Calculated properties

silicon (111) with a full monolayer of OH, one on each top-layer atom, etch step (*Si)3Si(OH) + HBr(g) → (*Si)3SiBr + H2O(g) (HBr replacing OH), 1.15 nm² slab model; r2SCAN+rVV10; change in outward dipole moment per cell after the reaction step and removal of any gaseous product, relative to the surface before the step: -0.16 e Å